Computed values

formula  symmetry  method  remark  enthalpy of formation [eV atom⁻¹]  experiment
B7NAs6  R3  GGA-PBEsol  -  -0.03  -
CsNbS3  Amm2  r²SCAN  doubtful: it relaxed to a cell whose proportions differ from the given one's by over 8%  -1.27  -
MgAs2P2  P21/c  GGA-PBEsol  -  -0.23  -
In3GaAlN5  R3m  PET-OMat-S (machine-learned potential)  -  -0.28  -
vacancy-ordered double perovskite Cs2TeCl6  Fm-3m  GGA-PBEsol  -  -1.39  -
Ba4Hf3O10  I4/mmm  AM05  doubtful: it includes the strain energy of another functional's geometry  -3.26  -
Cu2AlSi  Fm-3m  GGA-PBEsol  -  0.08  -
B7N4As3  I-4m2  SCAN+rVV10  -  -0.22  -
CaV2O6  C2/m  GAM  -  -2.25  formation enthalpy = -2329.3 kJ/mol (single crystal, 298 K)
Ga2Al3As5  R3m  r²SCAN  -  -0.56  -
SrCr2Sb2  P-3m1  r²SCAN  -  -0.46  -
Ti2SiGe3  P3m1  optB86b-vdW  -  0.36  -
LiN3  R-3m  BLYP+D3(BJ)  -  -0.41  LiN3 (C2/m): formation enthalpy = 10.8 kJ/mol (298 K)
TlPbTeBr  R3m  GGA-PBEsol  -  -0.59  -
LuLaC2  R-3m  GGA-PBEsol  -  0.19  -
InGa4P5  R3m  PET-OMat-S (machine-learned potential)  -  -0.36  -